Crystal  Space group  Case  Theory  Remark  Result  measured
wollastonite-type calcium metagermanate  -  -  GW (G₀W₀@r²SCAN)  -  computed largest energy gap near the Fermi level 6.152 eV; computed gap between the highest occupied and lowest unoccupied levels 6.152 eV  -
Mg4FePt5Pd4  C2/m, no. 12  closely spaced impurity pair  HISS  doubtful: it includes the strain energy of another functional's geometry  defect–defect interaction energy (negative if attractive) 0.355 eV  -
Pt2Cu4Al9  R3, no. 146  neutral vacancy on the Al sublattice (site 4 of 5), 30 atoms per supercell  DFT-r2SCAN  -  DOS near EF (about ±0.4 eV) 0.195 states/eV per atom  -
ZrSnSe4  P-1, no. 2  -  optB86b-vdW  -  DOS near EF (about ±0.4 eV) 0.318 states/eV per atom  -
zinc telluride  P42/mnm, no. 136  (100) facet, film thickness 14.8 Å  DFT-r2SCAN  -  ionization potential (IP) 5.55 eV  ZnTe (F-43m): ionisation energy 5.79 eV
HfSn3S4Se4  Cm, no. 8  two-dimensional crystal, 1-layer slab  HSEsol+SOC  -  computed energy band gap 1.01 eV  -
Hf2VS4Te2  C2/m, no. 12  two-dimensional crystal, 1-layer slab  rVV10  -  ΔEf -1.02 eV per atom  -
IrPt3Sb8  R-3  (0001) surface, 11.2 Å film  DFT-HSE06  doubtful: it includes the strain energy of another functional's geometry  surface energy γ 1.16 J m-2  -
CuHfP2  P4/nmm, no. 129  Ag dopant on a Cu site, 1 of 8 replaced  DFT-PBEsol  -  substitutional energy 0.97 eV  -
Y2Ga3Al3  R-3m  -  HISS  -  DOS near EF (about ±0.4 eV) 0.288 states/eV per atom  -
Hf7C2N5  I4/mmm, no. 139  Mo dopant on a Hf site (site 3 of 4), 7.14% Mo substitution  DFT-HSE06  -  DOS near EF (about ±0.4 eV) 0.236 states/eV per atom  -
NbSn2PtTe8  P2/m, no. 10  -  SCAN+rVV10  -  volume per atom 29.1 A^3/atom  -